Simulation summary

Ta₃As₅ (Pmmm) by DFT (r2SCAN) → a-axis lattice constant 3.266 angstrom, b-axis lattice constant 4.468 angstrom, c lattice constant 9.349 angstrom, D_calc 11.17 g/cc, mean nearest-neighbour distance 2.723 angstrom
ScGaN₂ (P3m1) by DFT-PBE → lowest optical-branch frequency at the BZ center (negative for an imaginary mode) 144.5 1/cm, average ε∞ 6.611
Fe₂CoPd₃Ni₂ (Pmmm) by DFT (LDA) (remark: doubtful) → N(E) within ~0.2 eV of EF 0.703 states/eV per atom
Ge₃Si (P3m1), -1.5% uniaxial strain along [0001] by GFN1-xTB (tight binding) (remark: without LO-TO splitting) → highest-frequency Γ mode without LO–TO splitting 325 1/cm